Calculations on ZnInAlSe2S2 [C2, no. 5] with MS1 yield a mixing energy relative to ZnInAlS4 and ZnInAlSe4 in the I-4 structure of 4.382 meV per atom.